{"compound": "Y2IrIn", "space_group": "P4/mmm", "method": "PET-OMAD-S (machine-learned potential)", "volume per atom [Å³/atom]": 22.6}
{"compound": "RbCu₄S₃ (rubidium copper sulfide)", "space_group": "#123", "method": "PET-OMat-S (machine-learned potential)", "volume per atom [Å³/atom]": 18.3}